monoclinic CsTbGeS4 [P21]; r²SCAN+rVV10; electron DOS effective mass 2.6 m_e; CB effective density of states at 300 K 1.1e+20 cm⁻³; energy separation between the two lowest conduction bands 0.30 eV; hole effective mass 1.0 m_e; hole density-of-states effective mass 2.7 m_e; N_v at 300 K 1.1e+20 cm⁻³
monoclinic Tm2Te4O11 [C2/c]; r²SCAN; electron DOS effective mass 5.7 m_e; CB effective density of states at 300 K 3.4e+20 cm⁻³; energy separation between the two lowest conduction bands 0.00 eV; hole effective mass 2.5 m_e; hole density-of-states effective mass 3.0 m_e; N_v at 300 K 1.3e+20 cm⁻³